Q: What does r²SCAN give for zirconium-site iron in baddeleyite (zirconium(IV) oxide) (charge state -1, 5 unpaired electrons)?
A: The distance of the iron atom from its nominal lattice position is 0.12 Å.